Simulation summary

Q: What does rev-vdW-DF2 give for NH3 adsorbed on Cu(111)?
A: The shortest N–Cu bond length between adsorbate and surface is 2.10 Å and the N-H bond length of the adsorbed species is 1.02 Å.

Task: estimate the r²SCAN+rVV10 result for monoclinic (P21/c) HfO2 with Ce on 9.38% of the cation sites (stress-free, one quasi-random Hf29Ce3O64 cell) (remark: not checked against measurements).
Answer: bulk modulus (Voigt–Reuss–Hill average) 170 GPa and isotropic aggregate shear modulus, (G_V + G_R)/2 91 GPa

Q: What does PBE0-D3(BJ)//ωB97X-D3(BJ) give for the V(O)H₂⁻ + H dissociation channel of electron attachment to an isolated V(O)H₃ molecule (remark: not checked against measurements)?
A: The thermochemical reaction threshold ΔE(0 K) is -0.05 eV.

Task: estimate the HSE06 result for wurtzite GaN with Yb on 33.3% of the cation sites (stress-free, one quasi-random Ga32Yb16N48 cell) (remark: not checked against measurements).
Answer: static dielectric constant in the c-plane, strain-clamped 10.30 and clamped static relative permittivity along the c axis 13.11

Q: What does rev-vdW-DF2//r²SCAN+rVV10 give for the etch step *Al + *OH + HF(g) + HF(g) → *Al-F + HF(g) + H2O(g) (HF turning OH into H2O, with a second HF as the proton's relay) on AlN(0001) with 75% of the top-layer Al atoms terminated by OH and 25% by H₂O (in-plane cell area of 1.00 nm²) (remark: not checked against measurements; a higher saddle may lie on the way; other bonds change too; the polar slab has an unscreened field; the saddle covers only a later part of the step; the surface is metastable, as it has a lower form)?
A: The E_act (adsorbed reactants → TS) is 0.73 eV, the TS energy relative to isolated reactants is -0.86 eV and the overall energy barrier (largest increase from any state to a subsequent one, including desorption) is 1.21 eV.

Task: estimate the rev-vdW-DF2 result for COOH on CH₂CHCH₂-precovered Rh(111) (3.0 CH₂CHCH₂/nm²) (A = 1.01 nm²).
Answer: shortest O–Rh bond length between adsorbate and surface 2.19 Å, shortest C–Rh bond length between adsorbate and surface 1.96 Å, largest O-C bond length inside the adsorbate 1.35 Å and O-H bond length of the adsorbed species 0.98 Å

Q: What does harmonic transition-state theory on optB88-vdW//rev-vdW-DF2 give for the reaction Al(CH3)3Cl* + Cu* → Al(CH3)2Cl* + Cu(CH3)* on Al-terminated θ-CuAl2(001) (remark: the same calculation in rev-vdW-DF2 missed its lab check on barriers; the saddle is only one stage's, and another may be higher; DFT didn't follow the whole path)?
A: The log₁₀(k_−1/s⁻¹), reverse step, per site with θ = 1 for each reacting adsorbate, T = 300 °C is 6.3.

Q: What does RPBE give for Ga diffusion along the Σ9 (221)[1-10] STGB in fcc Au (remark: the same calculation in r2SCAN missed its lab check)?
A: The migration energy of the Ga–vacancy pair on Au sites along [1-10] is 0.29 eV, the migration energy of the Ga–vacancy pair on Au sites along [11-4] is 0.36 eV, the Ga interstitial/interstitialcy migration energy, [1-10] direction is 0.33 eV and the Ga interstitial/interstitialcy migration energy, [11-4] direction is 0.80 eV.

Q: What does r²SCAN+rVV10 give for the (010) surface of polar orthorhombic (Pmn21) HfO2 (with water at a chemical potential of -1.5 eV from a free molecule's energy at 0 K, lowest termination found) (remark: not checked against measurements)?
A: The surface energy is 1.28 J/m² and the water coverage is 0 H2O per nm².

Task: estimate the LAK result for titanium silicocarbide (P6₃/mmc) (remark: not checked against measurements).
Answer: ρ₀λ product along a (constant mean free path approximation) 15.3 ×10⁻¹⁶ Ω m², resistivity–mean free path product for transport along c, constant-λ approximation 14.0 ×10⁻¹⁶ Ω m² and ρλ averaged over directions at constant λ 14.8 ×10⁻¹⁶ Ω m²

Q: What does PBEsol (partly with r²SCAN force constants) + T-matrix and Boltzmann transport give for Si on Zn's site in ZnInGaO4 (R3m) (ordered model, charge +2, no free-carrier scattering, 1e20 defects/cm³, 300 K, relaxation-time approximation) (remark: the same calculation in r2SCAN missed its lab check on dopants that give free carriers; the defect's scattering is probably a little low; the real, disordered material conducts heat much less well)?
A: The cut-off frequency below which phonon modes account for 50% of the lattice heat conduction is 1.3 THz and the phonon MFP at 50% thermal conductivity accumulation is 250 nm.

Q: What does r2SCAN give for an O vacancy in amorphous In-Ga-Zn oxide (In:Ga:Zn = 1:3:2) (168-atom sample no. 4) (remark: a learned potential made the glass; not checked against measurements; corrected for the glass's own relaxation)?
A: The activation energy for long-range migration out of the deepest trap site, charge +2 is 1.38 eV.

Task: estimate the a collision-limit estimate on PBE0-D3(BJ) result for the gas-phase reaction SiCl3(hfac) → SiCl3 + hfac (hfac: hexafluoroacetylacetonato) (remark: not checked against measurements).
Answer: log10 of an upper bound on the high-pressure rate constant in s⁻¹ at 200 °C -22.0, log10 of an upper bound on the high-pressure rate constant in s⁻¹ at 300 °C -14.5 and log10 of an upper bound on the high-pressure rate constant in s⁻¹ at 400 °C -9.3

Q: What does r²SCAN-D4/SMD//B3LYP-D4 give for the aqueous cleavage of the Si-F bond of SiF3-F by HO2⁻ (keeping its O-O bond) (3 further explicit waters, etchant at 1 mol/L, associative path) (remark: this method missed its lab check)?
A: The ΔG‡ at 25 °C (maximum rise in G from the reactants or any prior on- or off-path minimum) is 58.2 kJ mol⁻¹ and the log10 of the Eyring rate constant per bond (s⁻¹) at 25 °C and 1 M etchant is 2.6.

Q: What does PBE0-D3(BJ)//ωB97X-D3(BJ) give for dissociative electron ionisation of an isolated MoO₂Br molecule into MoOBr⁺, atomic oxygen and 2 outgoing electrons (remark: not checked against measurements)?
A: The thermochemical reaction threshold ΔE(0 K) is 14.23 eV.

Q: What does ωB97M-V//ωB97X-D3(BJ) give for gaseous LaCl2(NHMe) (name: dichloro(methylamido)lanthanum)?
A: The N 2p weight in the hole orbital created by vertical ionization is 75 %, the H 1s weight in the hole orbital created by vertical ionization is 10 %, the La 5d weight in the hole orbital created by vertical ionization is 9 % and the root-mean-square orbital radius r_rms of the electron removed by vertical ionization is 1.4 Å.

Task: estimate the r2SCAN result for the 98 O atoms in amorphous In-Ga-Zn-O (In:Ga:Zn = 2:2:1) (pristine, quenched model 7) (remark: not checked against measurements; a learned potential made the glass).
Answer: average initial-state chemical shift in O 1s binding energy for the 4 atoms coordinated to 2 In and 1 Zn, with respect to the mean over all oxygen atoms -0.10 eV, average initial-state chemical shift in O 1s binding energy for the 7 atoms coordinated to 3 In and 1 Ga, with respect to the mean over all oxygen atoms 0.24 eV, average initial-state chemical shift in O 1s binding energy for the 7 atoms coordinated to 3 In and 1 Zn, with respect to the mean over all oxygen atoms 0.03 eV, mean O 1s core-level binding-energy shift in the initial-state approximation for the 6 sites bonded to 4 In, with respect to the mean of all O sites 0.06 eV, average initial-state chemical shift in O 1s binding energy for the 13 atoms coordinated to 1 In and 2 Ga, with respect to the mean over all oxygen atoms -0.05 eV and mean deviation of the initial-state 1s binding energy from the all-oxygen average for the 7 oxygen atoms bonded to 1 In, 2 Ga and 1 Zn 0.21 eV

Task: estimate the transition-state theory on rev-vdW-DF2//r²SCAN+rVV10 result for H2 adsorbed on a full inhibitor layer of butylphosphonic acid (bound by BuPO3H2 + OH* → PC4H10O3* + H2O; 5.4 per nm²) on amorphous Al2O3 with 7.2 OH per nm² (1.11 nm² cell, gas at 10 Pa) (remark: r2SCAN+rVV10 missed its lab check on layers' densities and losses; one patch of a glass that a learned potential made; the reference surface relaxed to a lower form; the slab has a lower form).
Answer: log10 θ_eq of the intact molecule at 250 °C, neglecting reactions -7.6

Task: estimate the r²SCAN+rVV10 result for freestanding SnO monolayer with one O vacancy (remark: an unsure charge correction; such values missed their lab check).
Answer: (+/2+) level relative to the valence band maximum 0.90 eV, (+/2+) level's depth below the conduction band minimum 2.51 eV and vacuum-aligned ε(+2/+1) -4.95 eV

Q: What does LAK on r²SCAN geometries give for an O atom (bonded to 4 In; 3.11 Å from the defect) at interstitial H (charge +1; as a hydroxyl; nearest metals In at 2.4 Å, In at 2.6 Å, In at 2.7 Å, Zn at 2.7 Å and In at 3.1 Å) in amorphous In-Ga-Zn-O (In:Ga:Zn = 4:1:1) (remark: such values missed their lab check; a learned potential made the glass; the sign means little, as η is near 1)?
A: The ¹⁷O quadrupolar coupling constant C_Q is -2.49 MHz.

Task: estimate the ωB97M-V/SMD//B3LYP-D4 result for Si nitride Si-N bond cleavage by HF + H₃O⁺ (Si(NHSiH₃)₂(OH)-NHSiH₃ cluster, water as solvent) (with 3 extra water molecules treated explicitly, 1 mol L⁻¹ preassembled etchant, via an associative pathway) (remark: this method missed its lab check).
Answer: relative electronic energy of the pre-reactive complex (separated reactants set to zero) -58.3 kJ mol⁻¹, TS1 electronic energy relative to infinitely separated reactants (Si-F bond forming, 2 H transfers) -44.4 kJ mol⁻¹, ΔE_elec of the first intermediate (adduct) vs. separated reactants -102.2 kJ mol⁻¹, relative electronic energy of TS2 (H transfer, separated reactants as zero) -93.1 kJ mol⁻¹, electronic energy of the second reaction intermediate (adduct) measured from the reactants at infinite separation -114.9 kJ mol⁻¹ and relative electronic energy of TS3 (Si-N scission, separated reactants set to zero) -90.4 kJ mol⁻¹

Task: estimate the r²SCAN+rVV10//rev-vdW-DF2 result for SiClF₃* → SiF₃* + Cl* on the Si-terminated tetragonal WSi₂(112) surface (remark: the same calculation in rev-vdW-DF2 missed its lab check).
Answer: activation energy (E_a) relative to the adsorbed reactant state 0.59 eV and apparent activation energy relative to the gas-phase reactant 0.28 eV

Q: What does r²SCAN+rVV10 give for C2H2 adsorbed on bare Ru(0001) (coverage 0.99 per nm², intact)?
A: The deformation energy of the surface is 0.22 eV, the adsorbate deformation energy is 3.49 eV, the E_int between the deformed adsorbate and surface is -7.17 eV, the nonlocal dispersion component of E_ads is -0.30 eV, the ΔE_ZPE on adsorption is 0.04 eV and the highest harmonic wavenumber of the adsorbate is 3079 1/cm.

Task: estimate the r²SCAN+rVV10 result for perovskite SrHfO3 with 1 Nb for Hf and 1 N for O in 8 formula units (lowest arrangement found, stress-free, space group P1) (remark: not checked against measurements).
Answer: O weight at the conduction band minimum (CBM) 0.10

Q: What does RPBE//r²SCAN+rVV10 give for the removal of one surface atom as AgBr(g) on Ag(100) + 9.0 Br/nm² (adsorbed on the bare surface) (cell area 1.33 nm²) (remark: not checked against measurements; a rebuilt layer, which a real surface needn't reach; an upper bound)?
A: The removal energy at the easiest site found, with any ligands taken from the surface is 1.29 eV.

Q: What does rev-vdW-DF2 give for Al in place of one Ru atom 4.2 Å below the Al/Ru-terminated RuAl(110) surface (remark: this method missed its lab check on pure metals)?
A: The Al-for-Ru substitution energy vs. solid aluminum and ruthenium is 0.30 eV.

Q: What does r2SCAN give for an In atom (neighbours O at 2.08, 2.15, 2.16 and 2.18 Å; nearest metal In at 2.99 Å; 2.9 Å from the defect) with the most spin in its sphere at an O vacancy holding one H (charge 0; as H on metal; the missing O was bonded to 4 In; nearest metals In at 1.9 Å, In at 2.3 Å, Zn at 2.6 Å, In at 2.8 Å and In at 2.9 Å) in amorphous In-Ga-Zn oxide (In:Ga:Zn = 10:1:1) (remark: a learned potential made the glass; it may ionize in a larger cell; this form is never the stable one in HSE06)?
A: The s-channel spin population in the atom's projector augmented-wave sphere is 0.089 electrons, the p-orbital spin population in the atom's PAW sphere is 0.073 electrons and the local d spin magnetization in the PAW sphere is 0.010 electrons.

Q: What does harmonic transition-state theory on r²SCAN+rVV10//rev-vdW-DF2 give for the cleavage of adsorbed SiIN(C(CH₃)(NCH₃))(CH₃) into surface-bound N,N'-dimethylacetamidinate and SiI on the nickel-terminated (100) face of delta-Ni₂Si (axes chosen so that b < a < c) (Me-amd: N,N'-dimethylacetamidinate) (remark: the same calculation in rev-vdW-DF2 missed its lab check on barriers; an adsorbate has partly split)?
A: The log10 of the rate constant of the forward reaction in s⁻¹ at 200 °C is 4.4, the log10 of the rate constant of the forward reaction in s⁻¹ at 300 °C is 5.8 and the log10 of the rate constant of the forward reaction in s⁻¹ at 400 °C is 6.8.

Q: What does binary-encounter-Bethe (BEB) theory on Hartree-Fock orbitals with an ωB97M-V threshold give for gaseous GeMeI2 (name: diiodo(methyl)germanium) (remark: not checked against measurements)?
A: The total electron-impact ionization cross section at 10 eV is 0.338 Å², the total electron-impact ionization cross section at 12 eV is 1.87 Å², the total electron-impact ionization cross section at 15 eV is 4.91 Å², the total electron-impact ionization cross section at 20 eV is 9.09 Å², the total electron-impact ionization cross section at 30 eV is 13.9 Å² and the total electron-impact ionization cross section at 50 eV is 16.7 Å².

Q: What does HSE06 give for monoclinic (P21/c) Hf0.5Zr0.5O2 with Ba on 6.25% of the cation sites and compensating vacancies on 3.12% of the O sites (stress-free, one quasi-random Hf15Zr15Ba2O62 cell)?
A: The ε_r^S (static, mean) is 18.9, the lowest principal low-frequency permittivity at constant strain, electronic plus ionic is 16.2, the intermediate principal component of the static permittivity tensor (clamped) is 20.2 and the highest principal component of the static clamped-strain permittivity is 20.4.

Q: What does LDA on r²SCAN+rVV10 geometries give for a tetragonal BaTiO₃(001) film (space group P4mm) between two short-circuited RuO₂-terminated SrRuO₃(001) electrodes (17 cation planes thick, ending in BaO, cubic perovskite SrRuO3 strained to fit the film, abrupt single-domain model, with Ca in place of all the outermost cations at its top interface, polarized away from the top interface) (remark: not checked against measurements; sensitive to spin; a band edge is near the Fermi level in r2SCAN+rVV10, so carriers may spill into the film)?
A: The out-of-plane electric field E_z inside the film (negative if antiparallel to P) is -2.2 MV/cm.

Task: estimate the CCSD(T)//ωB97X-D3(BJ) result for the appearance of Br⁺ from gaseous NiOBr under electron impact (co-products: NiO + 2 e⁻) (remark: not checked against measurements).
Answer: thermochemical reaction threshold ΔE(0 K) 14.43 eV